Simulation summary

EAM (force field) predicts that the Fe-Pt-Ni compound Fe3PtNi4 (space group No. 12) ((010) biaxial strain, ε = -3%) has an energy difference ΔE with respect to the unstrained lattice of 11.13 meV/atom and an average in-plane stress (tensile positive) of -5.773 GPa. PET-OMAD-S+D3(BJ) (machine-learned potential) gives In2Al5GaTe4S4 (space group Cm) (+1.2% biaxial strain in the (100) plane) an energy difference ΔE with respect to the unstrained lattice of 1.498 meV/atom and an average in-plane stress (tensile positive) of 0.802 GPa. PET-OMAD-S (machine-learned potential) predicts that the titanium aluminum nitride Ti3AlN (space group No. 221) ((111) biaxial strain, ε = -3%) has an energy difference ΔE with respect to the unstrained lattice of 18.44 meV/atom and an average in-plane stress (tensile positive) of -7.668 GPa. mBEEF gives Mg2GeSe4 (space group No. 227) ((001) biaxial strain, ε = +1.5%) an energy difference ΔE with respect to the unstrained lattice of 3.681 meV/atom and an average in-plane stress (tensile positive) of 1.250 GPa. r²SCAN predicts that AlScYLaO6 (space group No. 146) (uniaxial [11-20] strain of -1.5%) has an energy difference ΔE with respect to the unstrained lattice of 2.102 meV/atom and a stress along the uniaxial loading direction (positive for tension) of -3.452 GPa. SevenNet-l3i5+D3(BJ) (machine-learned potential) gives Li2O (space group Pnma) (-3% biaxial strain in the (100) plane) an energy difference ΔE with respect to the unstrained lattice of 8.600 meV/atom and an average in-plane stress (tensile positive) of -6.889 GPa. PET-OMAD-S+D3(BJ) (machine-learned potential) gives C9H5N (space group P-1) (+0.75% biaxial strain in the (001) plane) an energy difference ΔE with respect to the unstrained lattice of 0.040 meV/atom and an average in-plane stress (tensile positive) of 0.074 GPa. MACE-MPA-0+D3(BJ) (machine-learned potential) gives Mg5SSeTe3 (space group No. 160) (uniaxial [1-100] strain of -1.2%) an energy difference ΔE with respect to the unstrained lattice of 0.553 meV/atom and a stress along the uniaxial loading direction (positive for tension) of -0.493 GPa. r²SCAN predicts that IGZO (InGaZnO4) (space group No. 160) (+3% biaxial strain parallel to (11-20), zero out-of-plane strain) (remark: doubtful: two programs disagree under PBEsol) has an energy difference ΔE with respect to the unstrained lattice of 23.95 meV/atom. EAM (force field) gives the Cu-Ni-Al compound CuNiAl12 (space group No. 148) (uniaxial [11-20] strain of -0.5%) an energy difference ΔE with respect to the unstrained lattice of 0.127 meV/atom and a stress along the uniaxial loading direction (positive for tension) of -0.519 GPa. OFR2 predicts that body-centered cubic elemental silver (uniaxial [001] strain of +3.6%) (remark: doubtful) has an energy difference ΔE with respect to the unstrained lattice of -5.379 meV/atom. PBEsol predicts that Ba4SnGeBi4 (space group No. 8) (+2.4% biaxial strain parallel to (010), zero out-of-plane strain) has an energy difference ΔE with respect to the unstrained lattice of 8.209 meV/atom and an average in-plane stress (tensile positive) of 1.504 GPa. PET-OMAD-S (machine-learned potential) gives GaAlIn3P2As3 (space group No. 6) (uniaxial [001] strain of -2.4%) an energy difference ΔE with respect to the unstrained lattice of 4.524 meV/atom and a stress along the uniaxial loading direction (positive for tension) of -2.409 GPa. PBEsol gives the cesium cadmium scandium chloride Cs4CdSc2Cl12 (space group No. 166) (under +3.38% shear between [11-20] and [1-100]) an energy difference ΔE with respect to the unstrained lattice of 1.246 meV/atom and a shearing stress of 0.408 GPa. EAM (force field) predicts that the Co-Pd-Ni compound CoPdNi (space group No. 44) ((001) biaxial strain, ε = +0.8%) has an energy difference ΔE with respect to the unstrained lattice of 1.147 meV/atom and an average in-plane stress (tensile positive) of 1.825 GPa. MACE-MPA-0+D3(BJ) (machine-learned potential) gives 1T-hafnium diselenide (uniaxial [0001] strain of -1.5%) an energy difference ΔE with respect to the unstrained lattice of 0.763 meV/atom and a stress along the uniaxial loading direction (positive for tension) of -0.766 GPa. EAM (force field) predicts that Ta7Ni (space group Im-3m) (+2.25% biaxial strain in the (110) plane, other dimensions held) has an energy difference ΔE with respect to the unstrained lattice of 19.72 meV/atom and an average in-plane stress (tensile positive) of 7.741 GPa. MACE-MPA-0+D3(BJ) (machine-learned potential) predicts that Bi2Sb4SeTe8 (space group No. 8) (+3.6% biaxial strain parallel to (001), zero out-of-plane strain) has an energy difference ΔE with respect to the unstrained lattice of 21.33 meV/atom and an average in-plane stress (tensile positive) of 2.771 GPa. r²SCAN+rVV10 gives rhombohedral graphite (C) (space group R-3m) (-0.5% uniaxial strain along [11-20]) an energy difference ΔE with respect to the unstrained lattice of 0.773 meV/atom and a stress along the uniaxial loading direction (positive for tension) of -5.419 GPa. PBEsol gives orthorhombic-I hafnium dioxide (uniaxial [100] strain of +2%, laterally clamped) an energy difference ΔE with respect to the unstrained lattice of 5.081 meV/atom and a stress along the uniaxial loading direction (positive for tension) of 7.921 GPa. Stillinger-Weber (force field) predicts that Hg2Zn2SSe3 (space group No. 156) (+2.4% biaxial strain parallel to (0001), zero out-of-plane strain) has an energy difference ΔE with respect to the unstrained lattice of 13.21 meV/atom and an average in-plane stress (tensile positive) of 3.464 GPa. r²SCAN predicts that TiGeSe (space group No. 129) (uniaxial [100] strain of +1%, laterally clamped) has an energy difference ΔE with respect to the unstrained lattice of 1.034 meV/atom and a stress along the uniaxial loading direction (positive for tension) of 2.149 GPa. LDA gives the chromium vanadium zirconium nitride CrVZrN3 (space group No. 156) ((0001) biaxial strain, ε = +0.75%) an energy difference ΔE with respect to the unstrained lattice of 1.626 meV/atom and an average in-plane stress (tensile positive) of 3.544 GPa. MACE-MPA-0+D3(BJ) (machine-learned potential) gives the calcium titanium tin oxide Ca2Ti2SnO8 (space group No. 12) (uniaxial [001] strain of -1.5%) an energy difference ΔE with respect to the unstrained lattice of 1.608 meV/atom and a stress along the uniaxial loading direction (positive for tension) of -2.616 GPa. r²SCAN predicts that Cu2GeS3 (space group Imm2) (+4.5% biaxial strain in the (100) plane, other dimensions held) (remark: doubtful) has an energy difference ΔE with respect to the unstrained lattice of 38.46 meV/atom. r²SCAN predicts that the barium nickel oxide BaNiO2 (space group No. 63) ((100) biaxial strain, ε = +0.8%) has an energy difference ΔE with respect to the unstrained lattice of 0.938 meV/atom and an average in-plane stress (tensile positive) of 1.498 GPa. PBEsol gives NbW2Mo4 (space group C2/m) (+1.6% uniaxial strain along [001], other dimensions held) (remark: doubtful) an energy difference ΔE with respect to the unstrained lattice of 4.822 meV/atom. r²SCAN gives the indium gallium nitride In2Ga3N5 (space group No. 160) (uniaxial [11-20] strain of -0.5%) an energy difference ΔE with respect to the unstrained lattice of 0.194 meV/atom and a stress along the uniaxial loading direction (positive for tension) of -1.092 GPa. MACE-MPA-0 (machine-learned potential) predicts that the silver copper phosphide AgCu5P (space group No. 123) (+2.4% biaxial strain parallel to (100), zero out-of-plane strain) has an energy difference ΔE with respect to the unstrained lattice of 10.76 meV/atom and an average in-plane stress (tensile positive) of 4.881 GPa. PET-OMat-S (machine-learned potential) predicts that Ni4Zr3Ge2Si2 (space group No. 71) ((010) biaxial strain, ε = +2%) has an energy difference ΔE with respect to the unstrained lattice of 10.49 meV/atom and an average in-plane stress (tensile positive) of 5.488 GPa. SevenNet-l3i5 (machine-learned potential) gives Ni3CoPd2Ir2Si4 (space group No. 42) (under +2.25% shear between [010] and [100]) an energy difference ΔE with respect to the unstrained lattice of 1.861 meV/atom and a shearing stress of 2.078 GPa. PBEsol predicts that the Ti-Al compound Ti5Al (space group No. 65) ((001) biaxial strain, ε = -0.8%) has an energy difference ΔE with respect to the unstrained lattice of 1.005 meV/atom and an average in-plane stress (tensile positive) of -1.165 GPa.